atomic H adsorbed on amorphous Al2O3 with 7.2 F per nm², θ = 0.90 nm⁻² by r2SCAN+rVV10 (remark: one small patch, and a learned potential made the glass; the surface is metastable, as it has a lower form) => closest bonding distance of adsorbate H to surface O 0.99 angstrom
InGaZnO$_4$ (amorphous), In atom (bonded to 5 O; 3.82 Å from the defect) at interstitial H (charge +1; as a hydroxyl; nearest metals Zn at 2.3 Å, Zn at 2.3 Å, Zn at 2.5 Å, In at 2.6 Å and Ga at 2.9 Å) by r2SCAN (remark: not checked against measurements; a learned potential made the glass; without the cell's charged background, about 0.2 eV higher per unit of positive charge; with the core hole its sign may differ) => In 1s binding energy shift without final-state effects, relative to the In average in the defect-free film 0.33 eV, initial-state In 1s core-level binding energy shift relative to the same atom in the defect-free structure 0.06 eV
normal O site near the interface of an amorphous HfO$_2$ film on amorphous InGaZnO$_4$, 4.0 Å into the amorphous InGaZnO4 from interface 1, total charge +1, reaction: O-H → H on another O, sought towards the channel's middle by r2SCAN (remark: one path at one site in one model; may include a change elsewhere in the stack; not checked against measurements) => reverse energy barrier 0.70 eV
reaction of the HF$_2$⁻ anion with Si(OSiH$_3$)(OH)F–OSiH$_3$ (model compound for SiO$_2$) that cleaves the Si–O linkage in water, associative attack at 1 molar etchant, with 3 more water molecules included explicitly by ωB97M-V/SMD//B3LYP-D4 (remark: this method missed its lab check) => ΔE$_{elec}$ of the reactant complex vs. separated reactants -45.5 kJ mol⁻¹, ΔE$_{elec}$ of TS1 (Si–F formation, 2 H transfers) vs. separated reactants -40.2 kJ mol⁻¹, electronic energy of the intermediate adduct with respect to the isolated reactants -66.6 kJ mol⁻¹, E$_{elec}$(TS2, Si–O breaking and H transfer) − E$_{elec}$(separated reactants) -29.5 kJ mol⁻¹, ΔE$_{elec}$ of the product complex vs. separated reactants -80.9 kJ mol⁻¹
monoclinic ZrO$_2$(-111) with a bridging hydroxyl coverage of 4.5 OH/nm², reaction O-H* + O-Zr(C5H5)(NMe2)2* → (O)2Zr(C5H5)(NMe2)* + HNMe2 (later ligand exchange; following O-H* + ZrCp(NMe2)3 → O-Zr(C5H5)(NMe2)2* + HNMe2; the grafted Zr is bonded to two O of the surface), 1.33 nm² surface cell by r2SCAN+rVV10 => d(H–N) at the TS (bond formed) 1.40 angstrom, d(Zr–O) at the TS (bond formed) 2.95 angstrom, TS bond length of the O–H bond that is cleaved 1.19 angstrom, TS bond length of the shorter of the two Zr–N bonds that are cleaved 2.23 angstrom, R(Zr-N) in the transition-state geometry, longer of the two bonds broken 4.46 angstrom, lower bound on ν‡ (imaginary mode, absolute value) 970 cm^-1
the reaction SiBr2N(CH3)2* → SiBrN(CH3)2* + Br* on Si-terminated tetragonal MoSi2(112) by RPBE//rev-vdW-DF2 (remark: not checked against measurements) => Δ$_r$E for separately adsorbed species -0.40 eV
Si-I, interstitial H atom ($\mathrm{H_{i}}$), charge -1, C3v symmetry, local vibrational mode: the 2nd highest of 2, a bend or wag of H across its bond to Si, 2-fold degenerate by PBEsol at r2SCAN's lattice (remark: may depend on the cell's size and k-points) => harmonic vibrational frequency 684 cm^-1
(101) face of alpha-cristobalite SiO$_2$ with 2.4 O-bound trimethylsilyl groups and 2.4 OH groups per square nanometre, C atom (in C6H10; bonded to 2 H and 2 C; one of 2 alike) of reacted 3-hexyne (turned into C7H13 (with CH3 from the slab, on Si)), θ = 0.61 nm⁻² by r2SCAN on r2SCAN+rVV10 geometries (remark: one of several forms of this termination; other products may be lower) => initial-state Bader charge of C (no core hole) 0.08 e, final-state Bader charge of C, including the core-hole charge -1.07 e, extra electrons in the adsorbate's Bader volumes with the core hole relative to the ground state (overestimate of charge transfer) 0.24, initial-state ΔBE(C 1s) range across like atoms (max − min) 0.32 eV
an O dangling bond (backed by one Si) near the interface of SiO2 on Si(110) (model 2), 3.6 Å into the amorphous SiO2 from interface 2 by TASK (remark: one site in one model; shallow levels aren't counted; a metastable neutral radical may be missing) => q for all E$_F$ within the Si band gap -1 e
SiI$_2$ adsorbed on the Mo(111) surface by rev-vdW-DF2 (remark: this method missed its lab check) => adsorption energy ΔE$_{ads}$ (exothermic negative) -4.08 eV, formation energy E$_f$ with respect to gaseous HI, SiH$_4$ and H$_2$ -4.17 eV
gaseous LaCp, name: (cyclopentadienyl)lanthanum by PBE0-D3(BJ)//ωB97X-D3(BJ) (remark: a ground state's spin is unsure) => ΔE(singlet → triplet) excluding zero-point energy -0.05 eV
clean TiN(100) surface, ordered monolayer of the phosphonic acid C11H25O3P (R-PO(OH)2 → RPO3H* + ½ H2, R = undecyl), molecular coverage 3.2 nm⁻², 2 per periodic cell by rev-vdW-DF2 (remark: not checked against measurements) => per-molecule reaction energy ΔE$_r$ (from the uncoated surface and gaseous reactant, ΔE$_r$ < 0 favorable) -3.83 eV, areal reaction energy ΔE/A (uncoated surface and gas as reference, ΔE < 0 favorable) -12.3 eV/nm², work function of the bare surface 3.18 eV
reaction Al(O$_2$CH)$_2$(g) + e⁻ → Al(O$_2$CH)(g) + O$_2$CH⁻(g) by PBE0-D3(BJ)//ωB97X-D3(BJ) (remark: not checked against measurements) => thermochemical threshold E$_{th}$(0 K) 0.50 eV
Ga$_2$O$_3$ (amorphous), O atom (bonded to 3 Ga; 3.27 Å from the defect) (the lower in coupling of 2 such) at interstitial H (charge +1; as a hydroxyl; nearest metals Ga at 2.4 Å, Ga at 2.5 Å, Ga at 2.6 Å, Ga at 2.7 Å and Ga at 3.2 Å) by r2SCAN (remark: such values missed their lab check; a learned potential made the glass) => ¹⁷O C_Q -2.66 MHz, asymmetry η$_Q$ of the quadrupole coupling tensor 0.48
O on N's site in a stack of amorphous HfO$_2$ between TiN(001) electrodes, electrode surface layer at interface 1, local coordination 5×Ti, areal concentration 8.6×10¹³ cm⁻² by LAK (remark: one site in one model; only its sign was checked against measurements) => electron injection barrier shift (positive = EWF increase) -0.04 eV
amorphous InGaZnO_x (In/Ga/Zn molar ratio 2/3/1), O atom (bonded to 1 In, 2 Ga and 1 Zn at 1.82 to 2.29 Å), non-defective cell, melt-quench realization 2 by HSE06 on r2SCAN geometries (remark: such values missed their lab check; a learned potential made the glass) => ¹⁷O C_Q -3.82 MHz
one Fe atom on free-standing monolayer h-BN with a six-atom hole (one ring) by HSE06+rVV10 on r2SCAN+rVV10 geometries (remark: the same calculation in r2SCAN+rVV10 missed its lab check) => binding strength at the deepest site, measured from the isolated atom (positive if bound) 4.72 eV, lowest-energy-site energy with respect to an adatom on the pristine monolayer -4.73 eV
the gas-phase dissociative ionization e⁻ + NbOCl3 → NbOCl2⁺ + Cl + 2 e⁻ by CCSD(T)//ωB97X-D3(BJ) (remark: not checked against measurements; some of this molecule's thresholds have a large triples correction) => thermochemical threshold E$_{th}$(0 K) 13.12 eV
gaseous chlorotrimethylsilane (SiMe3Cl), Cl atom (bonded to Si), single molecule in vacuum by r2SCAN ΔSCF on r2SCAN+rVV10 geometries => Cl 2p3/2 ionization potential (IP, relative to vacuum, aligned to one experimental line) 205.32 eV, Cl 2p3/2 binding energy shift relative to Cl bonded to H in gas-phase HCl -2.07 eV, Cl 2p3/2 initial-state shift vs. H-bound Cl in HCl(g) -0.96 eV, final-state effect on the Cl 2p3/2 core-electron binding energy shift from Cl bonded to H in gaseous HCl -1.11 eV
isolated neutral Fe–Sr atom pair, lowest state identified, spin-unrestricted SCF by scalar-relativistic r2SCAN (remark: spin-contaminated, so the true ground state's may differ) => 2M_S at R = 0.6 Å 0.00, 2M_S at R = 0.7 Å 0.00, 2M_S at R = 2 Å 2, 2M_S at R = 2.2 Å 2
c-In$_2$O$_3$, Cu at the In position (CuIn), 6-coordinate In site, mean In–O bond length 2.19 Å, spin-only moments 2 μB (charge 0) and 1 μB (charge -1), charge 0 in a higher-lying local minimum by r2SCAN (remark: such barriers missed their lab check, and real ones can be far lower) => classical barrier to electron trapping by the defect in charge state 0, from configuration-coordinate curves 0.08 eV, electron capture barrier from Marcus theory (initial charge state 0) 0.07 eV
ZnO (space group P63mc) doped with 2.6×10²¹ cm⁻³ Br (6.25% of the O sublattice), periodic neutral impurities, r2SCAN lattice of the undoped host, spin-orbit coupling neglected by HSE06 on r2SCAN geometries (remark: not checked against measurements) => E$_F$ − E$_C$ (undoped host with the same number of electrons in jellium) 1.854 eV
rutile TiO2 with 1 Zr for Ti in 8 formula units, (001) film at 0% biaxial strain, space group C2/m, the ideal rutile cell's axes a ≤ b by LDA (remark: the same calculation in PBEsol on the r2SCAN+rVV10 structure missed its lab check) => ion-clamped dielectric constant in the a direction 6.93, ε^∞_bb 6.93, optical permittivity ε$_∞$ along c 8.22
β-Si$_3$N$_4$, Pt at the Si position (PtSi), charge -1, spin 1/2, about C1 symmetry, nucleus: N with 3 Si at 1.74 to 1.78 Å, 3.04 Å from the atom with the most spin by HSE06 => ¹⁴N isotropic hyperfine coupling constant 6.81 MHz, dipolar hyperfine coupling T of ¹⁴N (A∥ = A$_{iso}$ + 2T) 1.76 MHz, quadrupolar coupling constant C$_Q$ for nitrogen-14 -2.05 MHz, asymmetry of the EFG tensor 0.21, Voronoi atomic spin population ρ 0.037 electrons, local s-channel spin population (PAW-sphere projection) 0.003 electrons